DFT results

Within fully quasi-harmonic phonons in HSE06 (with r2SCAN's k-mesh correction), ordered Mg0.75Zn0.25Se (space group P-43m) is found to have a full-QHA orientation-averaged linear expansion coefficient αL at 300 K with the HSE06 hybrid functional of 6.7 ppm/K.
Within r2SCAN meta-GGA, a (20-1)-oriented OsPt2Sc8 surface (space group C2/m) is found to have a surface formation energy of 1.39 J/m².
BiLa3O6 (space group R-3) was studied in r2SCAN, harmonic, where its r2SCAN frequency of the lowest optical mode at Γ (negative values denote imaginary frequencies) equals 19 cm^-1, its r2SCAN maximum zone-center phonon frequency without the nonanalytic correction equals 513 cm^-1, its r2SCAN minimum phonon frequency ω_min over cell-doubling modes (< 0 if imaginary) equals -35 cm^-1, its wavenumber of the largest imaginary mode at the r²SCAN level (written as negative, 0 if absent) equals -35 cm^-1 and its upper limit of the r2SCAN phonon spectrum equals 545 cm^-1.
a (100)-oriented Cu6NbTaTe8 surface (space group P-4m2) was studied in r2SCAN+rVV10, where its surface formation energy equals 0.71 J/m².
Pb2RbSn2 (space group I4/mmm) was studied in r2SCAN+rVV10, where its total magnetic moment per atom equals 0.00 Bohr magnetons per atom.
Ti3Ru (space group Immm) was studied in r2SCAN meta-GGA, where its total magnetic moment per atom equals 0.00 Bohr magnetons per atom.
Within phonons alone in PBEsol, at 300 K, B3CNb3 (space group Cmcm) is found to have an electronic mean free path ℓ at T = 300 K of 9.1 nm.
CaTi2SnO6 (space group Amm2) was studied in r2SCAN+rVV10, where its maximum acousto-optic figure of merit M2 for longitudinal waves equals 14.66 10⁻¹⁵ s³/kg, its Brillouin figure (n⁷p²/ρv)_max equals 619 10⁻⁹ m² s/kg, its pressure dependence of the mean index of refraction d⟨n⟩/dP equals 12.67 10⁻³ per GPa and its maximum stress-optic constant C equals 7.20 per TPa.
Within r2SCAN, harmonic, C5Zr6 (space group C2/m) (element: C) is found to have a 1D u_rms(C) at 298 K (r2SCAN) of 0.062 Å.
Within r2SCAN's bands and phonons, by Fröhlich's formula, alpha-MgO4S is found to have a dimensionless Fröhlich carrier–phonon coupling (greater of αe and αh, r²SCAN phonons) of 4.8.
AgAlS2 (space group P3m1) was studied in Boltzmann equation in r2SCAN+rVV10, where its mode-averaged phonon linewidth normalized by frequency at 300 K in r2SCAN with van der Waals corrections equals 38.7 %.
Al3O12Sc2Tm3 garnet was studied in r2SCAN meta-GGA, where its ΔHf equals -3.74 eV per atom.
AgCd2AlS4 (space group Cm) was studied in HSE06 hybrid DFT, where its ΔHf equals -0.78 eV per atom.
Cu2MoO5 (space group C2/m) was studied in r2SCAN+U (remark: the magnetic order is undecided), where its total magnetic moment per atom equals 0.12 Bohr magnetons per atom.
Co2InZr2 (space group P4/mbm) was studied in r2SCAN meta-GGA, where its crystallographic density Dx equals 7.91 g/cm³, its ΔE vs. competing phases equals 1 meV/atom, its crystal binding energy relative to isolated atoms equals 4.99 eV per atom and its Fermi-level density of states equals 0.74 per eV per atom.
Within r2SCAN meta-GGA, In7Te (space group Fm-3m) is found to have a V/N of 28.0 Å3/atom.